Simulation summary

We ran r²SCAN+rVV10 on a vacuum-separated HfO2 (011) slab containing 8 cation layers and constructed from the monoclinic structure (space group P21/c) (1 HCl(ads) per side per cell, cell area 37 Å²) (remark: not checked against measurements) and found that its mean bond length of Cl bound to 1 cation (at the surface) is 2.38 Å, its mean Bader charge of Cl bound to 1 cation (at the surface) is -0.67 e, its mean bond length of O bound to 3 cations (at the surface) is 2.10 Å, its mean Bader charge of O bound to 3 cations (at the surface) is -1.30 e, its mean bond length of OH bound to 2 cations (at the surface) is 2.17 Å and its mean Bader charge of OH bound to 2 cations (at the surface) is -0.67 e.
We ran r²SCAN+rVV10 on a vacuum-separated ZrO2 (001) slab containing 6 cation layers and constructed from the monoclinic structure (space group P21/c) (1 HCl(ads) per side per cell, cell area 27 Å²) (remark: not checked against measurements; sensitive to the arrangement of H) and found that its mean bond length of Cl bound to 1 cation (at the face with the lower vacuum level) is 2.50 Å, its mean Bader charge of Cl bound to 1 cation (at the face with the lower vacuum level) is -0.70 e, its mean bond length of O bound to 2 cations (at the face with the lower vacuum level) is 1.98 Å, its mean Bader charge of O bound to 2 cations (at the face with the lower vacuum level) is -1.25 e, its mean bond length of O bound to 3 cations (at the face with the lower vacuum level) is 2.08 Å and its mean Bader charge of O bound to 3 cations (at the face with the lower vacuum level) is -1.30 e.